[r²SCAN+rVV10] ScAlN₂(100) [wurtzite (11-20)]/4H SiC(101̄0) interface: work of separation per unit area = 2.58 J/m2, d_min (film–substrate) = 1.56 Å, interfacial dipole = -0.44 eV
[r²SCAN+rVV10 with HSE06 band edges] R-3m Bi(0001) on R-3m Al4C3(0001) (remark: this method failed a lab check: a barrier's change between two metals on one substrate): ΦBn = 1.17 eV, ΦBp = 0.97 eV
[r²SCAN+rVV10 with HSE06 band edges] I-42d CuBSe2(101) on F-43m AlP(110): valence band offset Ev(CuBSe₂) − Ev(AlP) = 0.94 eV, conduction band offset Ec(CuBSe₂) − Ec(AlP) = 1.02 eV
[r²SCAN with HSE06 band edges] ScGa on ZnTe(110) (remark: this method failed its lab check): ΦBn = 0.85 eV, ΦBp = 1.11 eV
[r²SCAN with HSE06 band edges] crystalline Ti3Pt on amorphous HfSiO4 (remark: a learned potential made the glass; doubtful): ΦBp = 4.663 eV
[r2SCAN] Nb₅Sb₄ contact to β-Ga₂O₃(001): interface energy E_int = 0.80 J/m2
[r²SCAN+rVV10 with HSE06 band edges] MnPd(110) on HgCdTe₂(100) [zincblende (110)] (remark: this method failed a lab check: a barrier's change between two metals on one substrate): ΦBn = -0.37 eV, ΦBp = 0.81 eV
[r²SCAN+rVV10] R-3m Bi4Te3(10-14) on I-42d SiO2(101): d_min (film–substrate) = 2.14 Å
[r²SCAN+rVV10] P-3m1 Mg(OH)2(0001) on Fm-3m Al(111) (remark: an idealized interface; this method failed its lab check): inverse interface capacitance (electronic and ionic response) = 4.5 m²/F, interface contribution to EOT (relaxed ions) = 1.6 Å
[r2SCAN] Mg₂Y contact to Ge(111): interface energy E_int = -0.68 J/m2
[HSE06] CuGaSe₂(110)/CuInS₂(110) junction: valence band offset Ev(CuGaSe₂) − Ev(CuInS₂) = 0.24 eV
[r²SCAN with HSE06 band edges] RhSi contact to Si(110), with segregated Te (remark: this method failed its lab check): ΦBn = 0.35 eV, ΦBp = 0.76 eV
[r²SCAN+rVV10 with dielectric-dependent hybrid r²SCAN band edges] AgGaSe₂(103)/AgInS₂(103) junction, fit 4 (remark: not checked against measurements): valence band offset Ev(AgGaSe₂) − Ev(AgInS₂) = 0.39 eV, conduction band offset Ec(AgGaSe₂) − Ec(AgInS₂) = 0.23 eV
[r²SCAN with HSE06 band edges] Mo contact to GaN(0001) (remark: this method failed its lab check): ΦBn = 0.40 eV, ΦBp = 2.75 eV
[r2SCAN] Si channel with an a-Si₀.₆Sc₀.₄O₁.₈ dielectric (remark: a learned potential made the glass; this method failed its lab check): dielectric film density = 2.682 g/cm³, optical permittivity of the dielectric = 2.716
[r²SCAN with HSE06 band edges] Ru2Si on AlN(000-1) (remark: this method failed its lab check): ΦBn = 2.46 eV, ΦBp = 3.15 eV